Simulation summary

With HSE06, we obtain for the (001) surface plane of TiGa2 [I41/amd] (t_film = 6.0 Å) (remark: doubtful: it includes the strain energy of another functional's geometry) a surface formation energy of 1.42 J m⁻². With LDA, we obtain for Nb3Mo [Fm-3m] a density of states within about 0.4 eV of the Fermi energy of 1.114 states/eV per atom. Calculations on a neutral Ca vacancy in Ca2Pt3AgGe4 [P-4m2] (30-atom cell) with r2SCAN yield a density of states within about 0.4 eV of the Fermi energy of 0.424 states/eV per atom. With optB88-vdW, we obtain for the (110) surface of TiTaMoRh [F-43m] (8.8 Å film) a workfunction of 4.39 eV.